First-principles data

Cu<sub>2</sub>ZrTe<sub>3</sub> [P2<sub>1</sub>/m]; rVV10; cell volume per atom 26 Å³ per atom
Sn2Ge5Se7 [R-3m]; MACE-MPA-0 (machine-learned potential); lowest q = 0 optical phonon frequency ν<sub>opt</sub> (minus sign if imaginary) -44.45 cm^-1
Cu<sub>3</sub>Al<sub>2</sub>GaSe<sub>6</sub> [C2]; rVV10 (remark: doubtful: the cells may differ in a second way, such as a distortion that only some of them made, so their differences needn't come from the stated change); electron band mass 0.30 m0
Cd2Zn2Se3Te [C2]; MN15-L; computed direct gap E<sub>g</sub>,dir 1.474 eV
Rb<sub>2</sub>K<sub>2</sub>CdBi<sub>2</sub> [R-3m]; SevenNet-l3i5 (machine-learned potential); B<sub>0</sub> 9 GPa
Ti3Pb [I4/mmm]; PET-OMAD-S (machine-learned potential); cell volume per atom 18 Å³ per atom
Sc2Co9Ga [P4/mmm]; DFT-LDA; mean density of states in a window of roughly ±0.4 eV centred on E<sub>F</sub> 1.537 states/eV per atom; DOS spin polarization near E<sub>F</sub> -56.15 %; highest spin magnetic moment among all atomic sites 1.494 μB
Pd<sub>5</sub>AuSn<sub>3</sub> [P6<sub>3</sub>/mcm]; SG4 (remark: doubtful: it includes the strain energy of another functional's geometry); formation energy from the elements -0.5 eV per atom
Sn<sub>4</sub>H<sub>8</sub>N<sub>2</sub>S<sub>2</sub> [C2/c], (001)-plane biaxial strain: -2%; hybrid DFT (HSE06); computed bandgap 2.4 eV
CuZn<sub>2</sub>AlTe<sub>4</sub> [Aem2]; DFT (r2SCAN); formation energy from the elements -0.5 eV per atom
PdPt<sub>6</sub>Ni<sub>5</sub> [Immm]; N12; total magnetic moment per atom 0.5 μB/atom
BeZrIrAl [F-43m]; WC; cell volume per atom 15 Å³ per atom
Ba<sub>5</sub>BiPO<sub>2</sub> [Cm]; DFT (r2SCAN); onset of the high-absorption region (α ≥ 10/μm) 2.014 eV; reflectivity R(λ = 589 nm) 34.72 %; refractive index n (λ = 589 nm) 3.735; extinction coefficient κ (λ = 589 nm) 0.682; refractive index n (λ = 193 nm) 1.328; extinction coefficient κ (λ = 193 nm) 1.263
C<sub>7</sub>H<sub>6</sub>Bi<sub>2</sub> [P2<sub>1</sub>]; HSE06+D3; Bi-site bond distance averaged over the first neighbor shell 1.948 Å
Cd<sub>2</sub>Zn<sub>2</sub>Hg<sub>2</sub>S<sub>3</sub>Se<sub>3</sub> [P1], P1 site ordering, fraction of unlike pairs = 56%; DFT (r2SCAN); ρ<sub>calc</sub> 5.980 g/cm3; average nearest-neighbour interatomic distance 2.468 Å; lattice constant a 8.273 Å; unit-cell edge length b 8.309 Å; cell length c 9.283 Å
Au<sub>2</sub>ZnGa<sub>3</sub> [Pn-3m]; PET-OMAD-S (machine-learned potential); formation energy from the elements -0.2 eV per atom
GdPd<sub>3</sub>B [Pm-3m]; HISS; computed bandgap 0.0 eV
lutetium oxide (Lu<sub>2</sub>O<sub>3</sub>) [Cmcm], (010)-plane biaxial strain: -3%, cell clamped out of plane; DFT (PBEsol); computed bandgap 2.1 eV; vs expt.: unstrained Lu2O3 (Ia-3): band gap = 5.5 eV
MgScZn [P4/nmm]; r2SCAN+rVV10; mean density of states in a window of roughly ±0.2 eV centred on E<sub>F</sub> 0.707 states/eV per atom
cobalt metaphosphate (CoP<sub>2</sub>O<sub>6</sub>) [P-31m], in the CoAs<sub>2</sub>O<sub>6</sub> lattice; WC; highest spin magnetic moment among all atomic sites 2.603 μB
L12 VPd<sub>3</sub>, (001)-plane biaxial strain: +0.5%; r2SCAN-L (remark: doubtful); mean carrier speed at the Fermi energy 2.515 10⁵ m/s
MgCdZn4O6 [P3]; LAK (remark: doubtful: it includes the strain energy of another functional's geometry); formation energy from the elements -1.9 eV per atom
ScSeCl [Pmmn]; PET-OMAD-S+D3(BJ) (machine-learned potential); B<sub>0</sub> 38 GPa
ZrMoSi<sub>2</sub>C<sub>4</sub> [P3m1]; HISS; computed bandgap 0.0 eV